Computed values

## O_i in a-In-Ga-Zn-O (In:Ga:Zn = 3:1:2), at a site where it rests at charge 0 as a peroxide ion, with O bonded to Zn at 1.93 Å, In at 2.44 Å, and O bonded to In at 2.27 Å, In at 2.31 Å, In at 2.32 Å, Fermi level at the conduction band minimum, against ½O2
HSE results
remark: a learned potential made the glass; not checked against measurements, and a related check on crystals missed; a single hole may be bound too weakly; one site in one model; includes a lasting rearrangement of the glass; a lower form of another sort isn't counted
charged-state formation energy (q = -1): 0.56 eV

## H interstitial near the amorphous La2O3/amorphous SiO2 interface, 5.5 Å into the amorphous La2O3 from interface 1, bonded to 1 La + 1 O at charge +2, bonded to 4 La at charge -1, Fermi level at the VBM of amorphous La2O3, against H2 molecules
HSE results
remark: one site in one model; the H stays a proton, with its electrons on the stack's own atoms; not checked against measurements
ΔHf (q = 0): 1.11 eV

## Ti(N(CH3)2)Cl2 adsorbed on a (0001)-oriented Ti5Si3 substrate with a mixed Si/Ti terminating layer
optB88-vdW//rev-vdW-DF2 results
remark: the same calculation in rev-vdW-DF2 missed its lab check; the program warned about an electronic state
ΔEf (vs. Ti(s), CH4(g), NH3(g), HCl(g), H2(g)): -4.74 eV

## Co(CO) adsorbate on the CoAl(110) slab with mixed Al–Co termination and a pre-existing Al adlayer of 13.2 atoms/nm², 0.91 nm² cell
RPBE//rev-vdW-DF2 results
remark: the same calculation in rev-vdW-DF2 missed its lab check on clean surfaces
formation energy w.r.t. Co(s) + CH4(g) + H2O(g) + H2(g): 0.06 eV
E_ads − E_ads(clean surface), positive if weaker: -2.05 eV

## V_As near the Al0.25Ga0.75As/GaAs(001) interface, with the Al0.25Ga0.75As pseudomorphic, 2.1 Å into the Al0.25Ga0.75As from interface 1, at a site bonded to 1 Al + 3 Ga, Fermi level at the VBM of GaAs, against grey As
r²SCAN results
remark: one site in one model; not checked against measurements
ΔHf (q = +3): 4.08 eV
ΔHf (q = +2): 3.86 eV
ΔHf (q = +1): 3.41 eV
ΔHf (q = 0): 3.82 eV

## H_i at the SiO2/Al0.25Ga0.75N interface for both polarities of Al0.25Ga0.75N, 0.0 Å into the amorphous SiO2 from interface 2, the N face, (000-1), of Al0.25Ga0.75N against SiO2, bonded to 1 O at charge +1, bonded to 1 N at charge -1, Fermi level at the VBM of Al0.25Ga0.75N, against H2 molecules
r²SCAN results
remark: one site in one model; its depth differs with its charge; not checked against measurements
ΔHf (q = +1): -1.80 eV

## a Ga vacancy near the interface of HfO2 on GaN(0001), 6.1 Å into the GaN from interface 1, the Ga face, (0001), of GaN against HfO2, at a site bonded to 4 N, Fermi level at the VBM of GaN, against α-Ga
HSE results
remark: one site in one model; a broken-symmetry spin state; a hybrid's energy for a metal is a doubtful reference; not checked against measurements
ΔHf (q = +1): 7.13 eV

## HCO adsorbed on Si-terminated HfSi(210) (axes b < c < a)
optB88-vdW//rev-vdW-DF2 results
remark: the same calculation in rev-vdW-DF2 missed its lab check
E_form (ref. CH4(g), H2O(g), H2(g)): 0.81 eV

## Hf(HF)(NH)F3 adsorbed on Hf/N-terminated HfN(100)
optB88-vdW//rev-vdW-DF2 results
remark: the same calculation in rev-vdW-DF2 missed its lab check
formation energy w.r.t. Hf(s) + HF(g) + NH3(g) + H2(g): -10.16 eV

## a Si vacancy near the interface of HfO2/SiO2 on Si0.75Ge0.25(001) strained to Si, 7.3 Å into the Si0.75Ge0.25 from interface 4, the lower (001) face of Si0.75Ge0.25 against SiO2, at a site bonded to 1 Ge + 3 Si, Fermi level at the VBM of Si0.75Ge0.25, against Si
HSE results
remark: one site in one model; a nearby site is lower; a lower state of another sort isn't counted; includes a wider rearrangement of the stack; not converged with the cell's size; not checked against measurements
ΔHf (q = -2): 4.48 eV

## NH2 adsorbed on NH-precovered Mo(321) with 14.4 NH per nm², 1.11 nm² cell
RPBE//rev-vdW-DF2 results
remark: the same calculation in rev-vdW-DF2 missed its lab check on clean surfaces; the search may have missed a lower arrangement of the layer
formation energy relative to NH3(g) and H2(g): -0.72 eV
E_ads − E_ads(clean surface), positive if weaker: 0.59 eV

## SiHCl2 adsorbed on the Si-terminated NbSi2(10-12) surface precovered with 13.7 Si atoms/nm², 1.53 nm² cell
RPBE//rev-vdW-DF2 results
remark: the same calculation in rev-vdW-DF2 missed its lab check on clean surfaces; the surface itself rearranges; the layer has a lower arrangement that the search missed
E_form (ref. HCl(g), SiH4(g), H2(g)): -1.84 eV
E_ads − E_ads(clean surface), positive if weaker: -0.29 eV